A Na interstitial defect in 3C-SiC was studied in DD-RSH-CAM (remark: a lower state may be missing; this method missed its lab check), where its upper limit of the stable charge-state range equals 1 e and its lowest value of q among the stable charge states equals 0.00 e.